Formula & Space group & Case & lab value & Functional & Remark & Result \\
\hline
In$_{6}$AsP$_{2}$Sb$_{3}$ & P31m & - & - & DFT (r2SCAN) & - & E$_{f}$ -0.25 eV atom⁻¹ \\
Heusler MnAu$_{2}$Al (110) surface & - & 4.5 Å thick & - & DFT-PBE & - & average nearest-neighbor distance 2.732 angstrom; film thickness (nucleus to nucleus) 2.394 angstrom; minimum atomic pair distance r$_{min}$ 2.709 angstrom \\
Sb$_{4}$SeS$_{5}$ & - & free-standing 2D crystal & - & DFT (r2SCAN) & doubtful & EA 4.54 eV \\
LiAsSe$_{2}$ (110) surface & C2/m & 10.9 Å thick & - & optB86b-vdW & doubtful: it includes the strain energy of another functional's geometry & surface formation energy 0.30 J/m² \\
Pt$_{2}$SiGe & Pmc2$_{1}$ & - & - & WC & - & density of states N(E) averaged over approximately E$_{F}$ ± 0.4 eV 0.252 states/eV per atom \\
Li$_{4}$GeSiS$_{6}$ (010) surface & Cm & 17.7 Å thick & - & DFT-PBEsol & - & EA 3.64 eV \\
mercury(II) selenide (HgSe) & R3m & P$_\text{Se}$ center, -1.2% biaxial strain in the (111) plane, 1/16 doping & - & DFT-PBEsol & - & a-axis lattice constant 4.294 angstrom; c lattice constant 10.66 angstrom; mean dopant–neighbour distance over the 4 closest atoms 2.444 angstrom; relative change in volume per atom -0.770 % \\
RuRh2CoAl4 & P4mm & (110) surface, 6.2 Å film & - & DFT-PBEsol & - & density of states N(E) averaged over approximately E$_{F}$ ± 0.2 eV 0.711 states/eV per atom \\
ReMoO$_{6}$ & P4mm & F$_\text{O}$ center (next to 2 Re), doped with 4.17% fluorine & - & DFT-PBEsol & - & a-axis lattice constant 5.329 angstrom; c lattice constant 3.824 angstrom; mean dopant–neighbour distance over the 2 closest atoms 2.004 angstrom; relative change in volume per atom 0.580 % \\
wurtzite silver monobromide (11$\bar{2}$0) surface & P6$_{3}$mc & 17.4 Å thick & bulk AgBr (Fm-3m): band gap 2.6 eV (optical excitation energy) & DFT (r2SCAN) & - & computed band-gap energy 1.80 eV \\
Heusler TiCo$_{2}$Sn & - & Sn$_\text{Ti}$ (q = 0) center, supercell size: 32 atoms & - & DFT-PBEsol & doubtful & density of states N(E) averaged over approximately E$_{F}$ ± 0.4 eV 0.588 states/eV per atom; spin polarisation of the electronic states near the Fermi level -3.84 % \\
Ti$_{5}$VO$_{10}$ & Amm2 & - & - & vdW-DF-C09 & - & density of states N(E) averaged over approximately E$_{F}$ ± 0.4 eV 0.580 states/eV per atom; spin polarisation of the electronic states near the Fermi level 51.96 %; maximum local spin moment 1.944 μB \\
hcp osmium & - & - & - & LAK & doubtful & density of states N(E) averaged over approximately E$_{F}$ ± 0.4 eV 0.539 states/eV per atom \\
K2NaCl3 & P-3m1 & O substituting for Cl (next to 6 K), 1 in 12 & - & DFT-PBEsol & - & net spin magnetisation per cell 0.999 μB \\
NaLiNb2O6 & C2/c & - & - & DFT (r2SCAN) & - & theoretical density 3.943 g/cm3; average nearest-neighbor distance 1.956 angstrom; a-axis lattice constant 5.547 angstrom; unit-cell parameter b 9.022 angstrom; c lattice constant 10.56 angstrom; interaxial angle β in the conventional cell 96.48 deg \\
CaLaCu$_{4}$Ge$_{4}$ & C2/m & v$_\text{Cu}$ (q = 0) center (site 2 of 2), vs. pure elements, 30 atoms/cell & - & DFT-PBE & - & E$_{f}$ 0.80 eV \\